Computed values

1. (010)-oriented orthorhombic scandium gallium nitride Sc4GaN5 surface [No. 71], 8.9 Å thick film: r2SCAN valence band maximum below the vacuum level 3.96 eV
2. strontium zinc oxide Sr2Zn3O5, (010)-oriented film, ~8 Å thick, indexed on the ordered crystal's axes, outermost Zn replaced by Cd: vdW-DF3-opt1 valence band maximum below the vacuum level 4.58 eV
3. (11-20)-oriented hexagonal SrHOI surface [No. 186], 4.2 Å thick film: r2SCAN+D4 valence band maximum below the vacuum level 6.29 eV
4. (100)-oriented orthorhombic GaAl4PSb4 surface [No. 44], 8.5 Å thick film: r2SCAN valence band maximum below the vacuum level 5.23 eV